Calculated properties

Formula  Symmetry  Theory  in-plane ρλ product [10⁻¹⁶ Ω m²]  ρ × λ parallel to the c axis [10⁻¹⁶ Ω m²]  Poisson's ratio (Hill)  Polycrystalline P-wave velocity [km s⁻¹]  Polycrystalline shear wave velocity [km s⁻¹]  Debye temperature derived from elastic moduli [K]
zirconium ruthenium cobalt silicide (ZrRuCoSi2)  I-4m2  DFT (PBEsol)  16.78  9.505  0.285  6.847  3.751  513.3